First-principles data

Crystal; Space group; System; Functional; Remark; Result
Li₂CdSiTeSe₃; #8; -; DFT-PBEsol; -; V/N 24.8 A^3/atom
ScGa3Al2N6; P-4m2; neutral Ga-on-Al antisite, 48-atom cell, from the pure elements; r²SCAN+rVV10; -; energy of formation 1.88 eV
TiCo2Al2; I4/mmm; Nb substituting for Ti, 1 in 5; DFT-PBEsol; -; "unit cell dimension a 2.767 Å; lattice constant c 17.02 Å; average distance from the impurity site to the 12 nearest atoms 2.817 Å; relative change in volume per atom 0.293 %"
Li₂HgSnS₃Te; #8; -; DFT-PBEsol; -; "arithmetic mean of the Voigt and Reuss shear moduli 14.30 GPa; Young's modulus E in the Hill approximation 37.92 GPa; highest Γ-point phonon frequency of the simulation cell 384.0 cm⁻¹; isotropic Poisson ratio (VRH) 0.326; polycrystalline longitudinal elastic wave velocity v_l 3.415 km/s; polycrystalline transverse sound velocity 1.736 km/s"
Hf₂Te₃; #148; -; DFT (r2SCAN); -; electronic density of states near the Fermi level (within about 0.2 eV) 0.404 states/eV per atom
Hf6FeNi; I4/mmm; (100) surface, 6.7 Å film; DFT (r2SCAN); -; "mean distance to the closest neighbouring atom 2.714 Å; separation of the film's two opposite outermost atomic planes 4.422 Å; shortest nearest-neighbor distance 2.577 Å"
Li₂ZnSiS₄(100); #82; 5.5-Å-thick slab; DFT (r2SCAN); -; E_vac − E_VBM 6.06 eV
Ag₃ScAl₂O₆; #12; -; r²SCAN+rVV10; -; median of the energy distribution of optical transitions 5.465 eV
YInAl₆N₈; #6; point defect Vac_{N}⁰ (site 7 of 8), 32-atom cell, μ_i = μ_i(pure element); DFT (r2SCAN); -; energy of formation 5.64 eV
CaAg2Se2; P-3m1; (11-20) surface, 4.3 Å film; DFT (LDA); -; CBM depth below vacuum 3.99 eV
Bi₂STeI₂; #6; 2D sheet, 3-layer-thick film; HISS+SOC; doubtful; CBM depth below vacuum 6.47 eV
TiCr₃Te₈; #166; 2D sheet, 1 ML; r²SCAN+rVV10; -; magnetic moment 0.67 Bohr magnetons per atom